Computed values

Compound & System & Theory & Remark & Energy relative to the wurtzite phase [meV per formula unit] \\
\hline
sphalerite-structure ZnO:(Li,Al) with 8.33 at.% Li and 8.33 at.% Al relative to all cations & fully relaxed, single Zn$_{40}$Li$_4$Al$_4$O$_{48}$ SQS & r2SCAN+rVV10 & not checked against measurements & -2.3 \\
zinc blende GaN with Nd on 25% of the cation sites & stress-free, one quasi-random Ga36Nd12N48 cell & r2SCAN meta-GGA & not checked against measurements & 73.4 \\
Be-Ge co-doped h-BN-like GaN (25% Be, 25% Ge of cation sites), constrained to be planar & fully relaxed, single Ga$_{24}$Be$_{12}$Ge$_{12}$N$_{48}$ SQS & r2SCAN+rVV10 & not checked against measurements & 463.4 \\
NaCl-type Zn$_{0.67}$Mg$_{0.33}$O with Hf on 4.17% of cation sites, compensated by 4.17% cation-site vacancies & fully relaxed, single Zn$_{28}$Mg$_{16}$Hf$_2$O$_{48}$ SQS & r2SCAN+rVV10 & this method missed its lab check & -38.7 \\
halite-type ZnO with manganese replacing 8.33% of the host cations & fully relaxed, single Zn$_{44}$Mn$_4$O$_{48}$ SQS & r2SCAN meta-GGA & the same calculation in r2SCAN+rVV10 missed its lab check; a structure has almost no gap, so the k-mesh may be too coarse & 188.7 \\
selenium-substituted Zn$_{0.67}$Mg$_{0.33}$O in the layered hexagonal structure held planar, with 8.33% of anion sites occupied by Se & fully relaxed, single Zn$_{32}$Mg$_{16}$O$_{44}$Se$_4$ SQS & DFT (PBEsol) & not checked against measurements & 110.9 \\
sphalerite-structure ZnO:(Li,In) with 16.7 at.% Li and 16.7 at.% In relative to all cations & fully relaxed, single Zn$_{32}$Li$_8$In$_8$O$_{48}$ SQS & HSE06 on r2SCAN+rVV10 geometries & not checked against measurements & 9.7 \\
rock salt Zn0.67Mg0.33O with Se on 2.08% of the anion sites & fully relaxed, single Zn$_{32}$Mg$_{16}$O$_{47}$Se SQS & r2SCAN meta-GGA & the same calculation in r2SCAN+rVV10 missed its lab check & 102.0 \\
Zn-Hf co-doped h-BN-like Al$_{0.67}$Sc$_{0.33}$N (2.08% Zn, 2.08% Hf of cation sites), constrained to be planar & fully relaxed, single Al$_{30}$Sc$_{16}$HfZnN$_{48}$ SQS & r2SCAN+rVV10 & not checked against measurements & 67.6 \\
zinc blende ZnO with Ga on 8.33% of the cation sites and compensating vacancies on 4.17% of the cation sites & stress-free, one quasi-random Zn42Ga4O48 cell & HSE06 on r2SCAN+rVV10 geometries & not checked against measurements & 27.1 \\
halite-type ZnO with calcium replacing 41.7% of the host cations & fully relaxed, single Zn$_{28}$Ca$_{20}$O$_{48}$ SQS & r2SCAN+rVV10 & this method missed its lab check & -43.5 \\
zinc blende Al0.75Sc0.25N with C on 4.17% of the anion sites and O on 4.17% of the anion sites & fully relaxed, single Al$_{36}$Sc$_{12}$C$_2$N$_{44}$O$_2$ SQS & r2SCAN+rVV10 & not checked against measurements & 116.3 \\
rock salt AlN with Zn on 25% of the cation sites and Mo on 8.33% of the cation sites & stress-free, one quasi-random Al32Zn12Mo4N48 cell & r2SCAN+rVV10 & this method missed its lab check; an electronic state is unsure; a structure has almost no gap, so the k-mesh may be too coarse & 308.5 \\
zinc blende ZnO with Ge on 2.08% of the cation sites and compensating vacancies on 2.08% of the cation sites & stress-free, one quasi-random Zn46GeO48 cell & DFT (PBEsol) & not checked against measurements & 16.0 \\
NaCl-type AlN with 12.5% Zn and 12.5% Sn substitution on the cation sublattice & fully relaxed, single Al$_{36}$Zn$_6$Sn$_6$N$_{48}$ SQS & DFT (PBEsol) & the same calculation in r2SCAN+rVV10 missed its lab check & 328.1 \\
Be-Ge co-doped h-BN-like AlN (16.7% Be, 16.7% Ge of cation sites), constrained to be planar & fully relaxed, single Al$_{32}$Be$_8$Ge$_8$N$_{48}$ SQS & r2SCAN+rVV10 & not checked against measurements & 326.2 \\
sphalerite-type Al$_{0.75}$Sc$_{0.25}$N with 4.17% Hf occupancy of the cation sites and 4.17% C occupancy of the anion sites & fully relaxed, single Al$_{34}$Sc$_{12}$Hf$_2$C$_2$N$_{46}$ SQS & r2SCAN+rVV10 & not checked against measurements & 118.2 \\
NaCl-type ZnO with Sn on 4.17% of cation sites, compensated by 4.17% cation-site vacancies & fully relaxed, single Zn$_{44}$Sn$_2$O$_{48}$ SQS & r2SCAN meta-GGA & the same calculation in r2SCAN+rVV10 missed its lab check & 121.5 \\
rock salt AlN with Sr on 12.5% of the cation sites and Hf on 12.5% of the cation sites & stress-free, one quasi-random Al36Sr6Hf6N48 cell & DFT-LDA & the same calculation in r2SCAN+rVV10 missed its lab check & 252.6 \\
rock salt GaN with Be on 8.33% of the cation sites and Zr on 8.33% of the cation sites & stress-free, one quasi-random Ga40Be4Zr4N48 cell & DFT-LDA & the same calculation in r2SCAN+rVV10 missed its lab check & 681.1 \\
Zn-Si co-doped h-BN-like Al$_{0.75}$Sc$_{0.25}$N (4.17% Zn, 4.17% Si of cation sites), constrained to be planar & fully relaxed, single Al$_{32}$Sc$_{12}$Si$_2$Zn$_2$N$_{48}$ SQS & DFT (PBEsol) & not checked against measurements & 91.7 \\
B-Lu co-doped h-BN-like AlN (16.7% B, 16.7% Lu of cation sites), constrained to be planar & fully relaxed, single Al$_{32}$B$_8$Lu$_8$N$_{48}$ SQS & HSE06 on r2SCAN+rVV10 geometries & not checked against measurements & 219.1 \\
NaCl-type Al$_{0.75}$Sc$_{0.25}$N with 8.33% Mg and 8.33% Ti substitution on the cation sublattice & fully relaxed, single Al$_{28}$Sc$_{12}$Ti$_4$Mg$_4$N$_{48}$ SQS & r2SCAN meta-GGA & the same calculation in r2SCAN+rVV10 missed its lab check & 99.3 \\
zinc blende Al0.75Sc0.25N with C on 2.08% of the anion sites and O on 2.08% of the anion sites & fully relaxed, single Al$_{36}$Sc$_{12}$CN$_{46}$O SQS & r2SCAN+rVV10 & not checked against measurements & 107.2 \\